Crystal, Case, Functional, Remark, Segregation energy relative to a substitutional site in bulk Cu (negative = favorable segregation) [eV]
Mn at the Cu Σ3 (111)[1-10] symmetric tilt GB (fcc), "substituting for Cu on the boundary plane, one solute atom per 0.66 nm²", DFT-r2SCAN, this method missed its lab check, 0.03